Calculated properties

Crystal; Symmetry; System; Functional; Remark; Result; measured
MnSe; I-4m2; -; DFT (PBEsol); -; largest spin moment on one atom 4.013 μB; -
ordered Zr0.5Ti0.5VMo2N4; C2/m; -; r2SCAN meta-GGA; -; computed band gap 0.00 eV; -
chalcopyrite cadmium silicon arsenide; -; N substituting for As, 1 in every 16 substituted; PET-OMAD-S (machine-learned potential); -; substitution energy -0.09 eV; -
barium niobium oxide (Ba2Nb5O9); P4/mmm; C substituting for O (site 1 of 4), 1 in every 18 substituted; r2SCAN meta-GGA; -; density of states within about 0.4 eV of the Fermi level 0.253 states/eV per atom; -
potassium chromium osmium oxide (KCrOsO6); P312; (11-20) facet, 5.1 Å slab; r2SCAN meta-GGA; not the ground state; electron affinity 4.34 eV; -
NbGa intermetallic; I4_1/amd; -; r2SCAN meta-GGA; -; density of states within about 0.2 eV of the Fermi level 0.263 states/eV per atom; -
CaSc2Zn9 intermetallic; C2/m; (100) facet, 4.3 Å slab; DFT (PBEsol); -; computed band gap 0.00 eV; -
Ti3Co2Al3 intermetallic; P-62m; neutral Ti monovacancy, 24-atom cell, μi = μi(pure element); DFT (PBEsol); -; defect formation energy 3.43 eV; -
ordered Hf0.25Zr0.75Se1.5Te0.5; P3m1; neutral interstitial Se, 36-atom cell, μi = μi(pure element); rVV10; -; defect formation energy 1.49 eV; -
magnesium selenide; Cm; -; MS1; -; computed band gap 3.52 eV; MgSe (zincblende, F-43m): band gap = 4.0 eV
Nb4Rh intermetallic; R-3m; neutral C at an interstitial site, Nb-rich limit, 35-atom supercell; r2SCAN meta-GGA; -; defect formation energy -0.04 eV; -
cadmium diarsenide; I4_122; Hf substituting for Cd, 1 in every 8 substituted; HSE06 hybrid DFT; doubtful: the moment doesn't fit the electron count, so bands are partly filled on this k-mesh; "computed gap between filled and empty levels 0.000 eV; net spin moment of the cell 0.750 μB; largest spin moment on one atom 0.306 μB"; -
Pt4S4Se3Te; P3m1; Ga substituting for Pt (next to 6 Se), 1 in 12; rVV10; -; density of states within about 0.4 eV of the Fermi level 0.221 states/eV per atom; -
Nb2Sn3 intermetallic; Cmce; -; HSE03; -; density of states within about 0.4 eV of the Fermi level 0.479 states/eV per atom; -
ordered Ru2Si0.75Ge2.25; P1; -; PET-MAD-S 1.6 (machine-learned potential); doubtful: the cells may differ in a second way, such as a distortion that only some of them made, so their differences needn't come from the stated change; energy of mixing from Ru2Ge3 and Ru2Si3 in the P-4c2 structure 10.65 meV/atom; -
tungsten dinitride; Fd-3m; vanadium substituting for W, doped with 12.5% vanadium; r²SCAN+D3(BJ)-ATM; doubtful; "net spin moment of the cell 0.001 μB; largest spin moment on one atom 0.000 μB"; -